Simulation summary

formula; symmetry; system; method; result
Mn2FeAl3; P4/mmm; -; DFT (r2SCAN); bulk elastic modulus 119 GPa
Ti2Sn3O10; #35; -; G0W0 from r2SCAN; offset of the lowest direct bandgap above the fundamental bandgap in one-shot GW before excitonic corrections 0.00 eV
Tm3Cu4Ge4; #71; -; linear response in r2SCAN; electron-phonon coupling parameter λel-ph 0.17
Cu2ZnSiTe3S; Cm; -; DFT (r2SCAN); "κph,a (300 K, r2SCAN BTE) 6.06 W/(m·K); κph(300 K) parallel to b from the Peierls–Boltzmann equation at the r²SCAN level 6.51 W/(m·K); c-axis lattice thermal conductivity at 300 K from the Boltzmann transport equation with r2SCAN 5.89 W/(m·K); phonon mean free path at 50% cumulative lattice thermal conductivity at 300 K (BTE, r2SCAN) 113.1 nm; isotopically pure average lattice thermal conductivity at 300 K (r2SCAN, BTE) 6.17 W/(m·K); four-phonon scattering rate of heat-carrying phonons normalized to their total rate at 300 K (Boltzmann equation, r2SCAN functional) 11.7 %"
OsP4; P21/c; -; DFT (r2SCAN); magnetic moment 0.0 μB/atom
Pb4Zr3TiO12; Pm; -; DFT (r2SCAN); magnetic moment 0.0 μB/atom
chalcopyrite AgInSe2; -; temperature: 900, bands: hse06, carriers: electrons, doping: 19; perturbation theory (r2SCAN); ε∞ (AMSET input) 8.5
Nb5S2; #139; -; rev-vdW-DF2; formation energy -0.6 eV/atom
NaBC; #194; -; DFT (r2SCAN); mean atomic volume 10 Å3/atom
MgAl; #123; (100) face; DFT (r2SCAN); electron work function 3.9 eV
Ag2CuPTe4; #82; -; HSEsol; formation energy -0.1 eV/atom
Zr5Os; #12; (310) face; DFT (r2SCAN); γ_surf 1.6 J m-2
PbTi3O7; P21/m; -; r2SCANh; mean atomic volume 12 Å3/atom
ScZr2Ga2; #127; (001) face; DFT (r2SCAN); γ_surf 1.9 J m-2
ordered Ta0.25Nb0.75Te2; #187; -; vdW-DF3-opt2; magnetic moment 0.0 μB/atom
RhAuBi4; P4/mmm; -; r2SCAN+rVV10; magnetic moment 0.0 μB/atom